DFT results

SbBO4 (I4_1/amd, no. 141); PBE; bulk modulus: 194 GPa
CsCuI2 (I-4m2, no. 119); r2SCAN; density: 5.04 g/cm³; energy above competing phases: 48 meV/atom; cohesive energy: 2.74 eV/atom
La2MgTiO6 (P21/c); r2SCAN; magnetic moment: 0.00 μB per atom
Pb2CdO2Cl2 (C2/m, no. 12); r²SCAN+rVV10; magnetic moment: 0.00 μB per atom